r²SCAN run on stannite Cu2ZnSiTe4 (I-42m), Ni substituting for Si, 1 in 4 finished: unit-cell parameter a = 5.986 Å, c-axis length = 11.72 Å, average distance from the dopant site to its 4 nearest neighbors = 2.465 Å, volumetric strain based on volume per atom = -1.247 %
r²SCAN run on In₅AlAs₂Sb₄ (P1, no. 1), P-for-Sb substitution (P_{Sb}) (site 2 of 4), site fraction 1/12 finished: unit-cell parameter a = 4.452 Å, lattice parameter b = 8.922 Å, c-axis length = 9.994 Å, average distance from the dopant site to its 4 nearest neighbors = 2.567 Å, volumetric strain based on volume per atom = -1.780 %
r²SCAN run on bcc V, substitutional Mo (Mo_{V}), site fraction 1/32 finished: unit-cell parameter a = 2.991 Å, average distance from the dopant site to its 8 nearest neighbors = 2.595 Å, volumetric strain based on volume per atom = 0.455 %
r²SCAN run on Hf₂MoPt (P4/mmm, no. 123) finished: unit-cell parameter a = 3.334 Å, c-axis length = 6.487 Å
HSE06 run on KC (I41/acd), Si substituting for C, 1 in 16 finished: unit-cell parameter a = 7.725 Å, c-axis length = 14.74 Å, mean shortest interatomic distance from the doping site = 1.679 Å, volumetric strain based on volume per atom = 3.891 %
r²SCAN run on W2Cr2CN3 (P-6m2), Mo substituting for W, 5.56% Mo finished: unit-cell parameter a = 2.792 Å, c-axis length = 10.91 Å, average distance from the dopant site to its 6 nearest neighbors = 2.171 Å, volumetric strain based on volume per atom = -0.060 %
r²SCAN run on BaSn3S4 (Pm), Al substituting for Sn (site 3 of 3), 1 in 12 finished: unit-cell parameter a = 4.565 Å, lattice parameter b = 4.055 Å, c-axis length = 11.57 Å, average distance from the dopant site to its 3 nearest neighbors = 2.293 Å, volumetric strain based on volume per atom = -1.088 %
r²SCAN run on ZrRh₃B (Pm-3m, no. 221), Ti-for-Zr substitution (Ti_{Zr}), x_Ti = 25% finished: unit-cell parameter a = 4.094 Å, average distance from the dopant site to its 12 nearest neighbors = 2.860 Å, volumetric strain based on volume per atom = -1.196 %
r²SCAN run on epsilon-VPO₅ (Cc, no. 9), Ge-for-P substitution (Ge_{P}), site fraction 1/4 finished: unit-cell parameter a = 7.307 Å, lattice parameter b = 7.037 Å, c-axis length = 7.326 Å, average distance from the dopant site to its 4 nearest neighbors = 1.742 Å, volumetric strain based on volume per atom = 3.496 %
r²SCAN run on TiMo₂ (Fd-3m, no. 227) finished: unit-cell parameter a = 7.383 Å
r²SCAN run on CaCoGa4 (P21/m) finished: unit-cell parameter a = 4.056 Å, lattice parameter b = 6.512 Å, c-axis length = 8.032 Å
r²SCAN run on Sr₂FeO₃F (I4mm, no. 107), Mg-for-Fe substitution (Mg_{Fe}), site fraction 1/4 finished: unit-cell parameter a = 3.839 Å, c-axis length = 13.02 Å, average distance from the dopant site to its 5 nearest neighbors = 2.017 Å, volumetric strain based on volume per atom = -0.932 %
r²SCAN run on W₂Ir₃Co₃ (Amm2, no. 38), Ag-for-Ir substitution (Ag_{Ir}) (site 1 of 2), site fraction 1/12 finished: unit-cell parameter a = 4.302 Å, lattice parameter b = 5.397 Å, c-axis length = 9.171 Å, average distance from the dopant site to its 12 nearest neighbors = 2.696 Å, volumetric strain based on volume per atom = 0.667 %
r²SCAN run on HfZr2Pt4Sb4 (I-42m) finished: unit-cell parameter a = 6.371 Å, c-axis length = 12.53 Å
r²SCAN run on chalcopyrite CuGaS₂, Sb-for-Cu substitution (Sb_{Cu}), site fraction 1/8 finished: unit-cell parameter a = 5.348 Å, c-axis length = 10.83 Å, average distance from the dopant site to its 4 nearest neighbors = 2.679 Å, volumetric strain based on volume per atom = 4.085 %
r²SCAN run on cubic RuSe₂ finished: unit-cell parameter a = 5.971 Å, theoretical density = 8.080 g/cc, mean NN distance = 2.480 Å, minimum nearest-neighbour distance = 2.477 Å [experimental value: a = 5.935 Å (pyrite type, X-ray diffraction), density 8.25 g/cm³ (pyrite)]